Ru in place of Ni at the Σ = 5 (310) symmetric tilt grain boundary (tilt axis [001]) in fluorite NiSi2, solute swapped for a Ni atom 0.9 Å from the plane of the boundary, one per 0.92 nm² of boundary area by r2SCAN (remark: not checked against measurements) → segregation energy from a substitutional site in bulk NiSi2 (negative if bound) 0.04 eV
NiSi2(111)/TiN(111) coincidence interface with Si and N terminations respectively, S on a Si site, solute replacing Si, d = 1.2 Å from the interface plane, solute density 1/0.88 nm⁻², coincidence cell 7:12, twist 10.9°, ε(TiN) = -2.8%, -2.8% by r2SCAN (remark: not checked against measurements; an idealized interface, with no sites tried inside the TiN) → segregation energy from a substitutional site in bulk NiSi2 (negative if bound) -0.74 eV
Cl in place of Si at the coincidence phase boundary where Si-terminated NiSi2(111) meets Si-terminated 3C-SiC(111), substituting on the most compressed Si site, one solute atom per 1.13 nm², matched at 9:13 surface cells, rotated by 13.9°, SiC strained by 2.9% and 2.9% by r2SCAN (remark: not checked against measurements; an idealized interface, with no sites tried inside the SiC) → segregation energy from a substitutional site in bulk NiSi2 (negative if bound) 1.10 eV